Simulation summary

ScGa₂AlO₆ in Cm / DFT (PBEsol) / a-axis length: 10.95 Å / length of lattice vector b: 3.003 Å / cell parameter along the c axis: 6.476 Å